DFT results

ωB97X-D3(BJ) predicts that the reactant complex of the gas-phase protolysis Hf(NH2)3I + NH3 → Hf(NH2)4 + HI (singlet) has a r_Hf–I (bond cleaved in the reaction) of 2.78 Å, a Hf-I Mayer bond order (bond broken by the reaction) of 0.85, a r_H–N (bond cleaved in the reaction) of 1.02 Å, a H-N Mayer bond order (bond broken by the reaction) of 0.97, a Hf–N distance (bond formed in the reaction) of 2.46 Å and a Hf–N Mayer BO (bond made in the reaction) of 0.30.